GGA-PBEsol gives the (110) surface of MnRuCoSn (space group F-43m) (4.3 Å film) an average nearest-neighbor distance of 2.461 Å, a film thickness (nucleus to nucleus) of 2.822 Å and a closest atom–atom distance of 2.385 Å.
r²SCAN predicts that the (001) surface plane of La₂Ni₃Si₂ (space group C2/m) (5.9 Å slab) has an average nearest-neighbor distance of 2.491 Å, a film thickness (nucleus to nucleus) of 4.640 Å and a closest atom–atom distance of 2.251 Å.